We ran transition-state theory on rev-vdW-DF2//r2SCAN+rVV10 on the reaction [C2H3O2]* + RuCpEt(CO)2 → [C2H3O2]Ru(C5H5)Et(CO)* + CO (RuCpEt(CO)2 = dicarbonyl(cyclopentadienyl)(ethyl)ruthenium) at a full inhibitor layer of acetic acid (bound by AcOH + OH* → C2H3O2* + H2O; 0.7 per nm²) on methylated a-SiO2 (SiOCH model) with 2.8 Si-CH3 and 1.4 OH per nm² (1.45 nm² cell, gas at 10 Pa) (remark: not checked against measurements; an unconfirmed saddle; one patch of a glass that a learned potential made; the slab may have a lower form; with estimated vibrations) and found that its log10 k_fwd (k_fwd in s⁻¹, adsorbed reactant) at 250 °C is -11.1.